* Mo2ReS3Se3, isolated sheet, biaxial strain ε_∥ = -1%: DFT (PBE) density of states within about 0.2 eV of the Fermi energy 0.480 states/eV per atom, E(ε) − E(0) 2.395 meV per atom, mean in-plane stress (σ_xx + σ_yy)/2 (negative in compression) -1.056 N/m
* ZrNbSi2 [P21/m]: DFT (PBEsol) density of states within about 0.2 eV of the Fermi energy 0.469 states/eV per atom